Computed values

HSE gives an N dangling bond (backed by three Ga) with added F near the interface of Si3N4 on the polar faces of GaN (1.0 Å into the GaN from interface 2, the N face, (000-1), of GaN against Si3N4) (remark: one site in one model) a net magnetic moment (spin only) in charge state 0 of 0.00 Bohr magnetons, a F–N bond length, the shortest bond of the F atom, in charge state 0 of 1.439 Å and a net atomic charge on the F atom from IAO population analysis, charge state 0 of -0.23 e. ωB97M-V/SMD//B3LYP-D4 predicts that the aqueous cleavage of the Si-O bond of Si(OH)3-OSiH3 (a cluster model of SiO2) by H3PO4 (1 further explicit water, etchant at 1 mol/L, associative path) (remark: this method missed its lab check) has a Gibbs free energy barrier at 25 °C (largest rise from the reactants or any preceding minimum) of 76.8 kJ mol⁻¹, a decadic logarithm of the Eyring–Polanyi rate per bond in s⁻¹ at 25 °C with etchant at 1 mol dm⁻³ of -0.7 and a log10 of the bimolecular Eyring rate constant per bond (L mol⁻¹ s⁻¹, 25 °C, dilute limit) of -0.7. r2SCAN with HSE06 band edges + a polaron self-interaction correction predicts that Sr incorporated on the Hf sublattice (Sr<sub>Hf</sub>) in ordered Hf<sub>0.5</sub>Zr<sub>0.5</sub>O<sub>2</sub> (space group P-1, triclinic) (chemically ordered alloy) (remark: a charge may not be stable; the host's gap may be too narrow; the carriers probably lie mostly on the host's atoms) has a (2−/1−) CTL above the VBM of 1.30 eV and a (2−/1−) CTL below the CBM of 4.08 eV. r2SCAN+rVV10 gives the reaction O-H* + Ti(OiPr)4 → O-Ti(OiPr)3* + iPrOH (first ligand exchange) on hydroxylated m-ZrO<sub>2</sub>(-111) with 4.5 bridging OH per nm² (simulation box cross-sectional area: 1.33 nm2) (remark: this method missed its lab check on barriers) an energy barrier relative to the adsorbed reactants of 0.83 eV, a barrier height measured from the separated reactants of -2.62 eV, a ΔE‡_rev (adsorbed products → TS) of 0.08 eV and an overall ΔE‡ including the desorption step (greatest rise from any state to any that follows it) of 0.83 eV. TASK on r2SCAN geometries gives ZnO (space group P63mc) doped with 1.2×10²¹ cm⁻³ Bi (2.78% of the Zn sublattice) (periodic charge-neutral doping, pristine r2SCAN lattice constants, SOC not included) (remark: not checked against measurements) an E<sub>F</sub> relative to the CB edge of 0.889 eV. ωB97M-V//ωB97X-D3(BJ) predicts that gaseous CoCp(vtms) (name: (cyclopentadienyl)(vinyltrimethylsilane)cobalt) (remark: a ground state's spin is unsure) has an E(cation, optimized) − E(cation, neutral geometry) of -0.69 eV. HSE06-D3(BJ)//r2SCAN+rVV10 predicts that the reaction BCl3 → BCl2* + Cl* (dissociative adsorption) on clean (0001) surface of the α polymorph of Al<sub>2</sub>O<sub>3</sub> (slab model with a 1.37 nm² lateral cell) (remark: not checked against measurements; the product has a lower form) has a reaction energy relative to the separated reactants of -2.19 eV. r2SCAN molecular dynamics gives a primary knock-on tungsten atom in tungsten diselenide (2H stacking, PKA with 6 bonded Se, 150-atom cell, 0 K, lattice from r2SCAN+rVV10, launched along [-1 0.52 0.48 0.11] (36° from a bonded neighbour), path 0.9 Å from the W atom 3.2 Å in front) a peak kinetic energy of the most energetic secondary recoil for a primary recoil of 35.7 eV of 12.1 eV, a peak kinetic energy of the most energetic secondary recoil for a primary recoil of 42.8 eV of 15.4 eV, a peak kinetic energy of the most energetic secondary recoil for a primary recoil of 46.9 eV of 17.2 eV and a peak kinetic energy of the most energetic secondary recoil for a primary recoil of 51.4 eV of 19.0 eV. r2SCAN+rVV10 gives atomic N adsorbed on fluorinated bixbyite In2O3(111), with 10.1 F per nm² (at an adsorbate coverage of 0.56 per square nanometre) (remark: the gap nearly closes, so it's sensitive to the cell and method; one of several forms of this termination; a bond of the surface opens) a net charge of the adsorbed species by Bader partitioning of -0.17 e, an adsorption-induced vacuum level shift of -0.30 eV and a modulus of the adsorbate's Hirshfeld-projected spin magnetic moment of 0.91 Bohr magnetons. r2SCAN ΔSCF on r2SCAN+rVV10 geometries gives a Zr atom (in C9H24N3Zr; bonded to 3 N, and to 2 O of the surface) of the adsorbed product of the step O-H* + Zr(NEtMe)4 → O-Zr(NEtMe)3* + HNEtMe on hydroxylated hexagonal La<sub>2</sub>O<sub>3</sub>(0001) (10.0 OH/nm²) (surface concentration Γ = 0.83 nm⁻²) (remark: not checked against measurements; one of several forms of this termination; the surface is metastable, as it has a lower form; the product may have lower forms; a little less sure, as it converged slowly; less sure for a transition metal in a compound) a core-level Zr 3d5/2 binding-energy shift (relative to Zr bonded to 4 N in gaseous Zr(NEtMe)4) of -1.12 eV and a final-state (screening) part of the Zr 3d5/2 shift (relative to Zr bonded to 4 N in gaseous Zr(NEtMe)4) of -0.64 eV. r2SCAN+rVV10 predicts that the reaction Zn-O-H* + GaMe3 → Zn-O-GaMe2* + CH4 (next cycle's ligand exchange; following O-H* + ZnMe2 → O-ZnMe* + CH4 and then O-ZnMe* + H2O → O-Zn(OH)* + CH4; the grafted Zn is bonded to one O and one OH of the surface) on α-cristobalite SiO2(101) with 4.9 single silanols per nm² (1.63 nm² cell) has an E<sub>HOMO</sub> − E<sub>vac</sub> of the slab after the reaction step with any gaseous product removed of -6.51 eV, an E<sub>LUMO</sub> − E<sub>vac</sub> of the slab after reaction, with any gaseous byproduct removed of -1.69 eV and a net change over the step in the simulation cell's out-of-plane dipole (positive outwards, initial surface to final surface, any gas-phase product removed) of 0.13 e Å. r2SCAN+rVV10 predicts that an MFM capacitor at 0 V (ferroelectric: tetragonal P4mm PbTiO<sub>3</sub> (001), both electrodes: Pt (001)) (17 cation planes thick, ending in PbO, fcc Pt strained to fit the film, abrupt single-domain model, with Ba in place of all the outermost cations at its top interface, at the bottom electrode) (remark: this method missed its lab check; carriers spilled into the film in r2SCAN+rVV10, so barriers and fields reflect a pinned band edge, not the interface; includes any change in the interface's bonding) has a change in electron Schottky barrier height on polarization reversal (P away from minus toward the electrode) of 0.24 eV and an effective screening length of the electrodes of 0.014 Å.